First-principles data

When a surface W atom (bonded to 10 W, and to 2 C and Ru of the adsorbate; level with the adsorbate-free surface's top heavy atom; one of 2 alike) beside intact adsorbed (benzene)(1,3-cyclohexadiene)ruthenium on adsorbate-free W(110) (adsorption density 0.88 nm⁻²) is calculated with r2SCAN on r2SCAN+rVV10 geometries (remark: partly dissociated, with a bond stretched by over 18%), the Bader charge of W (ground state) is 0.34 e, the Bader charge of W (with the core hole, counting its charge) is -0.27 e and the range of the initial-state W 4f7/2 shifts over the like atoms (highest less lowest) is 0.14 eV.